Calculated properties

crystal  space group  functional  remark  hole mass (harmonic mean over directions) [m_e]
monoclinic GeHfO$_3$  P2$_1$/m  TPSS  doubtful  1.493